DFT results

formula & space group & theory & heat of formation [eV per atom] \\
\hline
AgCuGa2 & Pmm2, No. 25 & PET-OMAD-S (machine-learned potential) & 0.0 \\